Simulation summary

[rev-vdW-DF2] MoWSe4 (C2/m), sheet, 1 layer: IP = 5.24 eV
[r2SCAN] HfSiSe (P4/nmm), (100) surface, 3.6 Å film: E_vac − E_CBM = 4.80 eV
[SevenNet-l3i5 (machine-learned potential)] Zr2N2S (P63/mmc), neutral point defect Zr_{i}, 40-atom cell, chemical potentials of the pure elements: formation energy = 3.59 eV
[PBEsol] chalcopyrite AlLiTe2: E_form = -0.66 eV per atom
[r2SCAN] GeSiC2 (P3m1), neutral Ge-on-C antisite (next to 4 Si), 32-atom cell, from the pure elements (remark: doubtful: it includes the strain energy of another functional's geometry): formation energy = 4.77 eV
[PBEsol] Ge4Bi3SbSe10 (Pm): calculated density = 6.370 g/cm3, mean nearest-neighbour distance = 2.649 Å, a = 9.017 Å, lattice constant b = 5.711 Å, lattice parameter c = 9.265 Å, conventional unit-cell parameter β = 91.99 deg
[PBE+D3(BJ)] TiZrN2Cl2 (Pmm2), isolated sheet, 1L nanosheet (remark: doubtful): E_vac − E_CBM = 5.21 eV
[PBE] In5As2Sb3 (I-4m2), (100) face, thickness t = 6.9 Å: calculated energy band gap = 0.27 eV [observed: bulk InAs0.4Sb0.6 (alloy, F-43m): optical gap = 0.1 eV (298 K, approximate composition of gap minimum; may be raised by Moss-Burstein shift, optical absorption)]
[HSE06@PBE] ZnMgS2 (R3m), (11-20) face, thickness t = 7.8 Å: calculated energy band gap = 3.99 eV
[SevenNet-0 (machine-learned potential)] PtPdSi2 (Pmn21): volume per atom = 15.2 Å^3/atom
[LDA] Si5C3Ge2 (C2), (100) face, thickness t = 3.8 Å: work function = 4.98 eV
[r2SCAN] MoZrN2 (P-6m2), neutral point defect H_{i}, supercell of 32 atoms: maximum change in position of a host atom = 0.082 Å